transition-state theory on optB88-vdW//r²SCAN+rVV10 (no better than guessing on published processes) gives the initial uptake of bis(tert-butylimido)bis(dimethylamido)molybdenum with no inhibitor on bare Mo(110) versus amorphous TiO2 with 4.1 OH per nm² (precursor at 10 Pa) (remark: r2SCAN+rVV10 missed its lab check on sticking probabilities; first steps on ideal surfaces, not a film's selectivity; one patch of a glass that a learned potential made; this approach missed its lab check on selectivity; uptake on Mo(110) may be too high) a log10 of the uptake rate ratio of Mo(110) to TiO2 at 150 °C of 0.0, a log10 of the uptake rate ratio of Mo(110) to TiO2 at 250 °C of 0.0 and a log10 of the uptake rate ratio of Mo(110) to TiO2 at 350 °C of 0.0.